First-principles data

H2O2-induced Hf–N bond breaking without O–O dissociation at an oxidized hafnium nitride surface in water (cluster model: HfF3-NHHf(OH)3) (plus 3 explicit H2O, etchant conc. 1 M, route beginning with attachment of the incoming group to the metal) was studied in r2SCAN-D4/SMD//B3LYP-D4 (remark: this method missed its lab check; includes the metal's uptake of water; the metal may hold too few waters; forms with a further bridge, which can be much lower, were left out), where its Gibbs energy of the reactant complex relative to the separated reactants (25 °C) equals -178.1 kJ/mol, its Gibbs energy of the first transition state relative to the separated reactants (Hf-O forms, 25 °C) equals -156.2 kJ/mol, its Gibbs energy of the first intermediate relative to the separated reactants (with the bond whole and a new group other than water on the metal, 25 °C) equals -190.0 kJ/mol, its Gibbs energy of the second transition state relative to the separated reactants (H transfer, 25 °C) equals -188.8 kJ/mol, its Gibbs energy of the second intermediate relative to the separated reactants (with the bond whole and a new group other than water on the metal, 25 °C) equals -211.2 kJ/mol and its Gibbs energy of the third transition state relative to the separated reactants (Hf-N breaks, 25 °C) equals -147.1 kJ/mol.

the aqueous etch step in which water, assisted by H3PO4, cleaves the Si-Si bond of the Si cluster model SiHF2-SiH3 (3 added explicit waters, c(etchant) = 1 mol/L, along the associative path) was studied in r2SCAN-D4/SMD//B3LYP-D4 (remark: this method missed its lab check), where its Gibbs energy of the reactant complex relative to the separated reactants (25 °C) equals 14.3 kJ/mol, its Gibbs energy of the first transition state relative to the separated reactants (Si-O forms and H transfer, 25 °C) equals 35.9 kJ/mol, its Gibbs energy of the intermediate relative to the separated reactants (adduct, 25 °C) equals 24.7 kJ/mol, its Gibbs energy of the second transition state relative to the separated reactants (Si-Si breaks and H transfer, 25 °C) equals 88.9 kJ/mol and its Gibbs energy of the product complex relative to the separated reactants (25 °C) equals -100.5 kJ/mol.

Ge–Ge bond oxidation by H2O2 in water (Ge(GeH3)(SiH3)(OH)-GeH3 cluster model of SiGe) (extra explicit H2O: 3, etchant: 1 mol/L, mechanism: one-step oxidation) was studied in LC-ωPBE-D3(BJ)/SMD//B3LYP-D4 (remark: this method missed its lab check), where its Gibbs energy of the reactant complex relative to the separated reactants (25 °C) equals 18.8 kJ/mol, its Gibbs energy of the transition state relative to the separated reactants (2 Ge-O bonds form, Ge-Ge breaks and O-O breaks, 25 °C) equals 172.5 kJ/mol and its Gibbs energy of the product complex relative to the separated reactants (25 °C) equals -347.8 kJ/mol.

Within DLPNO-CCSD(T)/CBS//B3LYP-D4 plus ωB97M-V/SMD solvation, Ge-Ge bond cleavage in GeH2(GeH3)-GeH3 (a cluster model of germanium) by OH⁻ in aqueous solution (no further explicit waters, etchant at 1 mol/L, associative path) (remark: this method missed its lab check; with so few waters the separated reactants lie too high, so the etchant seems too reactive) is found to have a Gibbs energy of the reactant complex relative to the separated reactants (25 °C) of 19.1 kJ/mol, a Gibbs energy of the first transition state relative to the separated reactants (Ge-O forms, 25 °C) of 52.6 kJ/mol, a Gibbs energy of the first intermediate relative to the separated reactants (adduct, 25 °C) of 46.2 kJ/mol, a Gibbs energy of the second transition state relative to the separated reactants (Ge-Ge breaks, 25 °C) of 80.7 kJ/mol, a Gibbs energy of the second intermediate relative to the separated reactants (with the bond broken and a new group on the center, 25 °C) of 30.1 kJ/mol and a Gibbs energy of the third transition state relative to the separated reactants (H transfer, 25 °C) of 72.0 kJ/mol.

In–N bond scission in In(OH)2(H2O)-NHIn(OH)2(H2O), a molecular model of InN, via acidic hydrolysis with H3O⁺ in water (3 additional explicit water molecules, 1 M etchant, hydrolysis) was studied in r2SCAN-D4/SMD//B3LYP-D4 (remark: this method missed its lab check; includes the metal's uptake of water; the metal may hold too few waters; forms with a further bridge, which can be much lower, were left out), where its Gibbs energy of the reactant complex relative to the separated reactants (25 °C) equals -91.0 kJ/mol, its Gibbs energy of the transition state relative to the separated reactants (In-N breaks and H transfer, 25 °C) equals -15.6 kJ/mol and its Gibbs energy of the product complex relative to the separated reactants (25 °C) equals -107.8 kJ/mol.

the aqueous cleavage of the Si-N bond of SiF3-N(SiH3)2 (a cluster model of silicon nitride) by H3PO4 (6 further explicit waters, etchant at 1 mol/L, associative path) was studied in r2SCAN-D4/SMD//B3LYP-D4 (remark: this method missed its lab check), where its Gibbs energy of the reactant complex relative to the separated reactants (25 °C) equals 27.7 kJ/mol, its Gibbs energy of the first transition state relative to the separated reactants (Si-O forms and H transfer, 25 °C) equals 33.2 kJ/mol, its Gibbs energy of the first intermediate relative to the separated reactants (adduct, 25 °C) equals 0.2 kJ/mol, its Gibbs energy of the second transition state relative to the separated reactants (H transfer, 25 °C) equals 27.1 kJ/mol, its Gibbs energy of the second intermediate relative to the separated reactants (adduct, 25 °C) equals 10.7 kJ/mol and its Gibbs energy of the third transition state relative to the separated reactants (Si-N breaks, 25 °C) equals 27.5 kJ/mol.

Within ωB97M-V/C-PCM//B3LYP-D4, the Hf–O scission reaction between HCl and a water-solvated hafnium silicate cluster (HfF3-OSi(OH)3) (3 extra explicit H2O, [preassociated etchant] = 1 M, via initial coordination of the entering group to the metal) (remark: this method missed its lab check; includes the metal's uptake of water; the metal may hold too few waters; forms with a further bridge, which can be much lower, were left out) is found to have a Gibbs energy of the reactant complex relative to the separated reactants (25 °C) of -111.5 kJ/mol, a Gibbs energy of the first transition state relative to the separated reactants (Hf-Cl forms, 25 °C) of -68.3 kJ/mol, a Gibbs energy of the first intermediate relative to the separated reactants (with the bond whole and a new group other than water on the metal, 25 °C) of -107.0 kJ/mol, a Gibbs energy of the second intermediate relative to the separated reactants (with the bond whole and a new group other than water on the metal, 25 °C) of -109.9 kJ/mol and a Gibbs energy of the third transition state relative to the separated reactants (Hf-O breaks, 25 °C) of -100.5 kJ/mol.

the SiF3-NHSi(NH2)3 + H3O⁺ acid hydrolysis reaction in water (Si–N cleavage, silicon nitride cluster model) (3 added explicit waters, c(etchant) = 1 mol/L, along the associative path) was studied in LC-ωPBE-D3(BJ)/SMD//B3LYP-D4 (remark: this method missed its lab check), where its Gibbs energy of the reactant complex relative to the separated reactants (25 °C) equals -8.0 kJ/mol, its Gibbs energy of the first transition state relative to the separated reactants (Si-O forms, 25 °C) equals -0.6 kJ/mol, its Gibbs energy of the first intermediate relative to the separated reactants (adduct, 25 °C) equals -28.4 kJ/mol, its Gibbs energy of the second intermediate relative to the separated reactants (adduct, 25 °C) equals -47.2 kJ/mol, its Gibbs energy of the third transition state relative to the separated reactants (H transfer, 25 °C) equals -17.1 kJ/mol and its Gibbs energy of the third intermediate relative to the separated reactants (adduct, 25 °C) equals -38.7 kJ/mol.

the aqueous cleavage of the Ge-Cl bond of Ge(OH)3-Cl by HF with H3O⁺ (3 further explicit waters, etchant at 1 mol/L, its parts already together, associative path) was studied in ωB97M-V/C-PCM//B3LYP-D4 (remark: this method missed its lab check), where its Gibbs energy of the reactant complex relative to the separated reactants (25 °C) equals 30.6 kJ/mol.

Within ωB97M-V/SMD//B3LYP-D4, the aqueous etch step in which acetic acid breaks the In-P bond of the InP model cluster In(OH)2(H2O)-PH2 (plus 3 explicit H2O, etchant conc. 1 M, route beginning with attachment of the incoming group to the metal) (remark: this method missed its lab check; includes the metal's uptake of water; the metal may hold too few waters) is found to have a Gibbs energy of the reactant complex relative to the separated reactants (25 °C) of -21.3 kJ/mol, a Gibbs energy of the first transition state relative to the separated reactants (In-O forms, 25 °C) of -7.2 kJ/mol, a Gibbs energy of the first intermediate relative to the separated reactants (with the bond whole and a new group other than water on the metal, 25 °C) of -35.8 kJ/mol, a Gibbs energy of the second transition state relative to the separated reactants (In-O forms, 25 °C) of -35.5 kJ/mol, a Gibbs energy of the second intermediate relative to the separated reactants (with the bond whole and a new group other than water on the metal, 25 °C) of -44.3 kJ/mol and a Gibbs energy of the third transition state relative to the separated reactants (H transfer, 25 °C) of 53.8 kJ/mol.

Within ωB97M-V/SMD//B3LYP-D4, Si–Si bond breaking between SiH2 and SiH2 in the SiH2(SiH2)5 ring by F⁻ in aqueous medium, a molecular model of amorphous silicon (3 added explicit waters, c(etchant) = 1 mol/L, along the associative path) (remark: this method missed its lab check) is found to have a Gibbs energy of the reactant complex relative to the separated reactants (25 °C) of 30.1 kJ/mol, a Gibbs energy of the first transition state relative to the separated reactants (Si-F forms, 25 °C) of 54.3 kJ/mol, a Gibbs energy of the first intermediate relative to the separated reactants (adduct, 25 °C) of 49.9 kJ/mol, a Gibbs energy of the second intermediate relative to the separated reactants (with the bond broken and a new group on the center, 25 °C) of 80.8 kJ/mol, a Gibbs energy of the third intermediate relative to the separated reactants (with the bond broken and a new group on the center, 25 °C) of 80.4 kJ/mol and a Gibbs energy of the fourth transition state relative to the separated reactants (H transfer, 25 °C) of 92.4 kJ/mol.

water attack on cluster-modeled In2O3 (InCl2(H2O)-OIn(OH)2(H2O)) with In-O bond rupture in aqueous solution (hydrolysis in pure H₂O, 3 explicit waters in addition to the reactants) was studied in LC-ωPBE-D3(BJ)/SMD//B3LYP-D4 (remark: this method missed its lab check; includes the metal's uptake of water; the metal may hold too few waters; forms with a further bridge, which can be much lower, were left out), where its Gibbs energy of the reactant complex relative to the separated reactants (25 °C) equals -44.0 kJ/mol, its Gibbs energy of the transition state relative to the separated reactants (In-O breaks, 25 °C) equals -5.2 kJ/mol and its Gibbs energy of the product complex relative to the separated reactants (25 °C) equals -20.9 kJ/mol.

Within DLPNO-CCSD(T)/CBS//B3LYP-D4 plus ωB97M-V/SMD solvation, the scission by aqueous OH⁻ of the Ti–N bond in a TiF3-NH2 cluster modeling the oxidized surface of titanium nitride (3 additional explicit water molecules, 1 M etchant, hydrolysis) (remark: this method missed its lab check; includes the metal's uptake of water; the metal may hold too few waters) is found to have a Gibbs energy of the reactant complex relative to the separated reactants (25 °C) of -183.3 kJ/mol, a Gibbs energy of the transition state relative to the separated reactants (Ti-N breaks, 25 °C) of -149.0 kJ/mol and a Gibbs energy of the product complex relative to the separated reactants (25 °C) of -162.1 kJ/mol.

Within r2SCAN-D4/SMD//B3LYP-D4, aqueous Ge-H hydrolysis of the SiGe model cluster Ge(GeH3)(SiH3)2-H by H2O (direct reaction in pure water with 3 more waters included explicitly, no intermediate adduct) (remark: this method missed its lab check) is found to have a Gibbs energy of the reactant complex relative to the separated reactants (25 °C) of 20.9 kJ/mol, a Gibbs energy of the transition state relative to the separated reactants (Ge-O forms, Ge-H breaks and H transfer, 25 °C) of 177.2 kJ/mol and a Gibbs energy of the product complex relative to the separated reactants (25 °C) of 24.2 kJ/mol.

the aqueous cleavage of the Si-Si bond of SiF-Si at a corner of a ten-atom cage cut from silicon and capped with H, as on a (111) face (a cluster model of silicon) by acid hydrolysis with H3O⁺ (3 added explicit waters, c(etchant) = 1 mol/L, along the associative path) was studied in r2SCAN-D4/SMD//B3LYP-D4 (remark: this method missed its lab check; a structure keeps a stray imaginary mode; probably too high, as the hydronium must stay beside the bond), where its Gibbs energy of the reactant complex relative to the separated reactants (25 °C) equals 35.7 kJ/mol.

Within ωB97M-V/C-PCM//B3LYP-D4, the aqueous oxidation of the Si-Ge bond of SiH3-GeH3 (a cluster model of SiGe) by H2O2 with HCl (3 further explicit waters, etchant at 1 mol/L, its parts already together, one-step oxidation) (remark: this method missed its lab check) is found to have a Gibbs energy of the reactant complex relative to the separated reactants (25 °C) of 41.1 kJ/mol, a Gibbs energy of the transition state relative to the separated reactants (Si-O forms, Ge-O forms, Si-Ge breaks, O-O breaks and 2 H transfers, 25 °C) of 132.9 kJ/mol and a Gibbs energy of the product complex relative to the separated reactants (25 °C) of -408.3 kJ/mol.